Computed values

We ran LC-ωPBE on a Si dangling bond (backed by two Si and one Ge) near the interface of HfO2/SiO2 on Si0.75Ge0.25(001) strained to Si (0.4 Å into the Si0.75Ge0.25 from interface 1, the upper (001) face of Si0.75Ge0.25 against SiO2, total charge 0, reaction: Si• + HCl → Si-Cl + H) (remark: one path at one site in one model; the released atom ends up bonded, not free; an end point may not be fully relaxed; not checked against measurements) and found that its forward activation energy is 1.66 eV. When Si dangling bond (Ge, O, Si back bonds) near the interface in HfO$_2$/SiO$_2$/Si$_{0.5}$Ge$_{0.5}$(001) strained to match Si (0.7 Å into the Si0.5Ge0.5 from interface 1, the upper (001) face of Si0.5Ge0.5 against SiO2, total charge 0, reaction: Si• + NH3 → Si-NH2 + H) is calculated with HISS (remark: one path at one site in one model; the molecule starts bonded to another atom; the released atom ends up bonded, not free; more than one step, with one saddle converged; not checked against measurements), the forward activation energy is 3.07 eV. When a Si dangling bond (backed by two Si and one Ge, a model of the Pb1 centre) near the interface of SiO2 on Si0.75Ge0.25(001) strained to Si (1.0 Å into the Si0.75Ge0.25 from interface 1, total charge 0, reaction: Si-F → bare Si + F in a nearby bond) is calculated with HISS (remark: one path at one site in one model; the bonds that change differ from those named; not checked against measurements), the forward activation energy is 2.44 eV, the back-reaction barrier, E$_b$,rev is 0.36 eV and the energy of reaction (final minus initial state) is 2.08 eV. When a Ga dangling bond (backed by three N) near the interface of SiO2 on the polar faces of GaN (0.7 Å into the GaN from interface 1, the Ga face, (0001), of GaN against SiO2, total charge 0, reaction: among the atoms of Ga-H + HF, a step that breaks Ga-O and F-H and forms Ga-F and H-H) is calculated with HSE06 hybrid DFT (remark: one path at one site in one model; a more direct path may be much lower; the H2 is bound to the site; an end point may not be fully relaxed; the top is that of the reactants' approach, before the bond breaks; the climb out of an intermediate well exceeds this barrier; more than one step, with one saddle converged; not checked against measurements), the forward activation energy is 0.30 eV. When a vacant O site near the interface of the HfO$_2$/SiO$_2$ stack on the (110) face of Si (2.0 Å into the amorphous SiO2 from interface 3, the second interface of SiO2 with HfO2, total charge +1, reaction: H in the O vacancy → the vacancy + H on a nearby anion) is calculated with HSE06 hybrid DFT (remark: one path at one site in one model; not checked against measurements), the forward activation energy is 2.64 eV. When a normal Hf–O bond near the HfO$_2$/Si interface on the (001) face (1.7 Å into the amorphous HfO2 from interface 1, the upper (001) face of Si against HfO2, total charge 0, reaction: among the atoms of Hf-O + HF, a step that breaks Si-O, O-Hf, O-H and Hf-F and forms Si-F, O-H and O-Hf) is calculated with r2SCAN+rVV10 (remark: one path at one site in one model; a more direct path may be much lower; an end point may not be fully relaxed; not checked against measurements), the forward activation energy is 2.40 eV and the back-reaction barrier, E$_b$,rev is 0.89 eV. We ran LC-ωPBE on a Ga DB backed by three N atoms near the interface of SiO$_2$ with the polar faces of Al$_{0.25}$Ga$_{0.75}$N (0.6 Å into the Al0.25Ga0.75N from interface 1, the metal face, (0001), of Al0.25Ga0.75N against SiO2, total charge 0, reaction: Ga• + H2O → Ga-OH + H) (remark: one path at one site in one model; the released atom ends up bonded, not free; not checked against measurements) and found that its forward activation energy is 1.91 eV. When a Si dangling bond (backed by three Si, a centre of the Pb family) near the interface of SiO2 on Si(001) (model 2) (1.2 Å into the Si from interface 2, total charge 0, reaction: Si-H + NH3 → Si-NH2 + H2) is calculated with HSE06 hybrid DFT (remark: one path at one site in one model; the bonds that change differ from those named; not checked against measurements), the forward activation energy is 1.96 eV. We ran RPBE on V_O near the nitrided SiO$_2$/polar-face 4H-SiC interface (2.1 Å into the amorphous SiO2 from interface 1, the Si face, (0001), of 4H-SiC against nitrided SiO2, total charge 0, reaction: Si-Si + H2O → Si-OH + H-Si) (remark: one path at one site in one model; not checked against measurements) and found that its forward activation energy is 0.78 eV, its back-reaction barrier, E$_b$,rev is 2.27 eV and its energy of reaction (final minus initial state) is -1.49 eV. When V_O near the orthorhombic HfO$_2$(100)/amorphous SiO$_2$ interface (5.0 Å into the amorphous SiO2 from interface 1, total charge 0, reaction: Si-Si + H2 → Si-H + H-Si) is calculated with RPBE (remark: one path at one site in one model; may include a change elsewhere in the stack; not checked against measurements), the forward activation energy is 2.14 eV, the back-reaction barrier, E$_b$,rev is 2.77 eV and the energy of reaction (final minus initial state) is -0.63 eV. We ran HISS on a near-interface Ge dangling-bond defect backed by one Ge and two Si at SiO$_2$ on relaxed Si$_{0.25}$Ge$_{0.75}$(001) (0.9 Å into the Si0.25Ge0.75 from interface 1, total charge 0, reaction: Ge• + HF → Ge-F + H) (remark: one path at one site in one model; the released atom ends up bonded, not free; an end point may not be fully relaxed; not checked against measurements) and found that its forward activation energy is 1.52 eV. When near-interface trivalent germanium (two Ge back bonds, one O back bond), Al$_2$O$_3$ on Ge(001) (0.9 Å into the Ge from interface 1, the upper (001) face of Ge against Al2O3, total charge 0, reaction: Ge-H → bare Ge + H in a nearby bond) is calculated with HSE06 hybrid DFT (remark: one path at one site in one model; the bonds that change differ from those named; not checked against measurements), the forward activation energy is 2.09 eV, the back-reaction barrier, E$_b$,rev is 1.52 eV and the energy of reaction (final minus initial state) is 0.57 eV. When a threefold-coordinated As with a dangling bond, bonded to one As, one Ga and one In, near the interface of Al$_2$O$_3$ on the As-terminated In$_{0.5}$Ga$_{0.5}$As(001) surface (1.4 Å into the In0.5Ga0.5As from interface 2, the lower As-terminated (001) face of In0.5Ga0.5As against Al2O3, total charge 0, reaction: among the atoms of As-Cl + H2O, a step that breaks As-Cl, Al-O, Al-O and O-H and forms As-O, O-H, O-Al, Al-Cl and Al-O) is calculated with HISS (remark: one path at one site in one model; a more direct path may be much lower; an end point may not be fully relaxed; more than one step, with one saddle converged; the path dips below its start; not checked against measurements), the forward activation energy is 1.87 eV. We ran HSE06 hybrid DFT on a regular Ge-Ge bond near the interface of GeO2 on Ge(001) (model 2) (0.0 Å into the Ge from interface 1, total charge 0, reaction: Ge-Ge + H2O → Ge-OH + H-Ge) (remark: one path at one site in one model; the bonds that change differ from those named; not checked against measurements) and found that its forward activation energy is 1.85 eV, its back-reaction barrier, E$_b$,rev is 1.08 eV and its energy of reaction (final minus initial state) is 0.78 eV. We ran HSE06+D3(BJ) on an O vacancy near the interface of amorphous Al2O3 on monolayer WSe2 (1.7 Å into the amorphous Al2O3 from interface 1, total charge 0, reaction: the O vacancy + H2 → 2 H on its cations) (remark: one path at one site in one model; an end point may not be fully relaxed; may include a change elsewhere in the stack; not checked against measurements) and found that its forward activation energy is 1.05 eV, its back-reaction barrier, E$_b$,rev is 1.77 eV and its energy of reaction (final minus initial state) is -0.72 eV. When an N dangling bond (backed by three Al) near the interface of Al2O3 on Al0.25Ga0.75N(0001) (1.1 Å into the Al0.25Ga0.75N from interface 2, the N face, (000-1), of Al0.25Ga0.75N against Al2O3, total charge 0, reaction: N-H + H′2 → N-H′ + HH′) is calculated with r2SCAN+rVV10 (remark: one path at one site in one model; not checked against measurements), the forward activation energy is 1.97 eV, the back-reaction barrier, E$_b$,rev is 1.97 eV and the energy of reaction (final minus initial state) is 0.00 eV.